ZrZnGaAl (I4/mmm) by DFT-r2SCAN → net spin moment 0.00 μB per atom
Cu3AlSn (P-6m2) by DFT-PBEsol → net spin moment 0.00 μB per atom
Li4HgP2 (Pmn2_1) by DFT-r2SCAN → net spin moment 0.00 μB per atom
KPt2Se3 (R-3m) by r2SCAN+rVV10 → net spin moment 0.00 μB per atom